r2SCAN+rVV10 shifted to the HSE06 gap run on magnesium bismuth antimonide Mg₆Bi₃Sb (Cmc2₁) finished: refractive index at long wavelengths = 3.55, electronic permittivity = 12.6, refractive index at 589 nm = 4.55, birefringence at long wavelengths = 0.116, birefringence at 589 nm = 0.181, onset of direct absorption at 1 per μm = 1.02 eV
r2SCAN+U shifted to the HSE06 gap run on thallium cerium tin bromide TlCeSn₂Br₈ (P2/m) finished: refractive index at long wavelengths = 2.00, electronic permittivity = 4.01, refractive index at 589 nm = 2.08, birefringence at long wavelengths = 0.042, birefringence at 589 nm = 0.047, Abbe number = 18
r2SCAN+rVV10 shifted to the HSE06 gap run on Tl3Ba2US6 (C2/m) finished: refractive index at long wavelengths = 2.45, electronic permittivity = 5.99, refractive index at 589 nm = 2.63, birefringence at long wavelengths = 0.072, birefringence at 589 nm = 0.104, onset of direct absorption at 1 per μm = 2.84 eV
r2SCAN shifted to the HSE06 gap run on CaSeO₄ (Cmce) finished: refractive index at long wavelengths = 1.71, electronic permittivity = 2.92, refractive index at 589 nm = 1.73, birefringence at long wavelengths = 0.072, birefringence at 589 nm = 0.075, Abbe number = 57